Computed values

TlCdI3 (space group Pnma) by DFT (r2SCAN) => E_form -0.74 eV/atom
LaZrPd₆ (space group P4/mmm, #123), (113) surface plane by DFT (r2SCAN) => specific surface energy 1.56 J m-2
V3MoRu2 (space group Cmmm) by DFT (r2SCAN) => calculated density 9.16 g cm⁻³, E_compound − E_competing phases 6 meV atom⁻¹, cohesion energy 5.68 eV/atom, D(EF) 0.78 per eV per atom
Ta₂V₃C₄ (space group C2/m, #12) by DFT (r2SCAN) => E_form -0.66 eV/atom
CaCuN (space group P4₂/mmc, #131), neutral N vacancy defect, N-rich by DFT (r2SCAN) => defect formation energy 2.68 eV
L12 Mn3Sb (space group Pm-3m) by DFT (r2SCAN) => shear modulus of elasticity 43 GPa, modulus of elasticity 107 GPa
AgMgInSe₃ (space group C222₁, #20) by r2SCAN+rVV10 => E_form -0.81 eV/atom
Ti3Sn7O20 (space group Cmmm) by hybrid DFT (HSE06) => calculated direct gap Eg^dir 3.70 eV, calculated band gap including spin-orbit coupling 3.70 eV
GaNb3O9 (space group Pmc21), interstitial F by the study of a defect (r2SCAN, against HSE06's band edges) => defect formation energy (DFE) with EF at the center of the band gap, under defect-favoring growth conditions 1.79 eV, F_i formation energy (EF at midgap, elemental F reference) -1.04 eV
Pr2Al3Si (space group Pmm2) by DFT (r2SCAN) (remark: 4f moments left out) => net spin moment 0.00 Bohr magnetons per atom
Rb₃InAs₂ (space group Ibam, #72) by r2SCAN+rVV10 => E_form -0.59 eV/atom
Sr3GeN3 (space group R-3), neutral N vacancy by DFT (r2SCAN) => M_tot(with vacancy) − M_tot(pristine) 1 μ_B
Cd₃₁MnO₁₆Te₁₆ (space group C2, #5) by DFT (r2SCAN) (remark: the magnetic order is undecided) => net spin moment 0.08 Bohr magnetons per atom
Ru2SiB2 (space group I4/mmm), (105) surface by DFT (r2SCAN) => specific surface energy 2.47 J m-2
Ba₂Ru₇O₁₈ (space group P1̄, #2) by r2SCAN+U => shear modulus of elasticity 72 GPa, modulus of elasticity 184 GPa
GeICl₃ (space group P2₁/m, #11) by G0W0 from r2SCAN (with r2SCAN's spin-orbit coupling added) => calculated lowest direct G₀W₀ quasiparticle gap including SOC 5.70 eV, calculated energy difference between the lowest direct and fundamental quasiparticle gaps (G₀W₀ including spin–orbit coupling) 0.03 eV
Zr2V2C3 (space group Pm) by DFT (r2SCAN) => net spin moment 0.00 Bohr magnetons per atom
Rh₄Sb₃Te₅ (space group R3, #146), (101̄1) surface plane by PET-MAD => ΔE_ads of undissociated CO₂ (relaxed and computed with an ML potential) -0.25 eV
tetragonal BaTiO₃, (210) surface plane by the study of adsorption in HSE06 (starting from r2SCAN's structures) => Ead of O using HSE06 2.88 eV
Mg₃MnTe₄ (space group I4̄2m, #121) by r2SCAN+rVV10 => E_form -0.90 eV/atom
NaGaTe₂ (space group I4/mcm, #140) by r2SCAN+rVV10 => shear modulus of elasticity 10 GPa, modulus of elasticity 28 GPa
VPt₂Be (space group P4/mmm, #123), (001) surface plane, slab: large by RPBE => DFT (RPBE) adsorption energy for O* -1.26 eV
CdC₆O₄N₂H₂ (space group P2₁/c, #14) by r2SCAN+rVV10 => E_form -0.55 eV/atom
La₄Bi₂S₉ (space group Pnma, #62) by r2SCAN+rVV10 => shear modulus of elasticity 33 GPa, modulus of elasticity 86 GPa
Sc₈Zr₂₄C (space group P4/mmm, #123), no spin by DFT (r2SCAN) => E_form 0.01 eV/atom
Cd₃V₂O₈ (space group P2₁, #4) by DFT (r2SCAN) => E_form -2.01 eV/atom
Li8As2Se (space group Immm), (001) surface by r2SCAN+rVV10 => specific surface energy 0.63 J m-2
CsAgZrTe₃ (space group P2₁/m, #11), (101̄) surface plane by r2SCAN+rVV10 => valence band maximum below the vacuum level 1.86 eV
ordered In₀.₅Al₀.₅Bi (space group I4̄2d, #122), (102) surface plane by DFT (r2SCAN) => r2SCAN molecular adsorption energy of NH₃ -1.28 eV
Hf3Al (space group P63/mmc) by DFT (r2SCAN) => calculated density 11.57 g cm⁻³, E_compound − E_competing phases 18 meV atom⁻¹, cohesion energy 5.97 eV/atom, D(EF) 0.53 per eV per atom
CoNi₂B (space group Pnma, #62) by DFT (r2SCAN) => E_form -0.16 eV/atom
Ti4N (space group P2/m) by DFT (r2SCAN) => E_form -0.85 eV/atom